{"compound": "Ag3AuLa2", "space_group": "Pmm2", "system": "at 1 GPa", "method": "vdW-DF-cx", "electronic density of states near the Fermi level (within about 0.2 eV) [states/eV per atom]": 0.878}
{"compound": "LaAgGa2", "space_group": "R-3m", "method": "r²SCAN", "electrical resistivity at 300 K [micro-ohm cm]": 27.1}
{"compound": "Pd2YBaP2", "space_group": "P-3m1", "method": "HSE06", "electronic density of states near the Fermi level (within about 0.2 eV) [states/eV per atom]": 0.186, "G_VRH [GPa]": 42.00, "modulus of elasticity (Hill average) [GPa]": 109.5, "c11 [GPa]": 174.5, "c12 [GPa]": 91.65, "c13 [GPa]": 47.13}
{"compound": "ordered Ba0.375Sr0.625Sn2", "space_group": "Pm", "method": "HSE06", "remark": "doubtful: the gap is so narrow that the bands may be crossed or inverted", "theoretical E_g^dir [eV]": 0.387}